| crystal | space group | system | functional | remark | relaxed cleavage energy (sum over both faces, 1×1 cell) [J m-2] | rigid decohesion energy (sum over both surfaces, no relaxation) [J m-2] | maximum traction under rigid separation (estimated at the r2SCAN peak-traction opening) [GPa] |
|---|---|---|---|---|---|---|---|
| hexagonal Ti | P6$_3$/mmc | cleavage fracture on (10-11) planes, split where the atomic layer spacing is 1.86 Å | r2SCAN+rVV10 on r2SCAN geometries | not checked against measurements; in r2SCAN the structure is unstable, or nearly so, even before it's strained; r2SCAN probably overstates the clean faces' magnetism | 4.31 | 4.53 | 19.8 |